First-principles data

According to r2SCAN+rVV10, CdSe (100) (F4̄3m) on a BaTiO₃ (100) (Amm2) substrate has a work of separation of 0.62 J/m², a shortest distance across of 2.25 Å and an interface dipole of 0.78 eV.
According to r2SCAN+rVV10, Ir (100) (Fm3̄m) on a HfPdSn (100) (F4̄3m) substrate (remark: this method failed a lab check: work of separation) has a work of separation of 4.42 J/m².